Computed values

| crystal | symmetry | case | method | remark | top zone-centre optical mode [cm-1] |
|---|---|---|---|---|---|
| Mo₃S₃Se₂Te | P3m1 | - | BEEF-vdW | without LO-TO splitting | 434 |
| CsK₄CuO₂Se | P4/mmm | uniaxial ε_[001] = +1.5%, ε⊥ = 0 | GGA-PBEsol | without LO-TO splitting | 617 |
| Lu₃C | Immm | - | PET-OMat-S (machine-learned potential) | without LO-TO splitting | 377 |
| CdZn₃Se₄ | P4̄m2 | -1.5% isotropic strain within the (110) plane | r²SCAN | without LO-TO splitting | 232 |
| NbO | P6̄m2 | - | MACE-MPA-0 (machine-learned potential) | without LO-TO splitting | 267 |
| ZrSe₂ | R3̄m | - | optB88-vdW | without LO-TO splitting | 239 |
| SnGe4SSe4 | R3m | -3% uniaxial strain along [0001], other dimensions held | GGA-PBEsol | doubtful: it relaxed to a cell whose proportions differ from the given one's by over 8%; without LO-TO splitting | 232 |
| La₆Cd₃In | Pmm2 | fixed La₆Tl₃In cell | PET-MAD-S 1.6 (machine-learned potential) | without LO-TO splitting | 138 |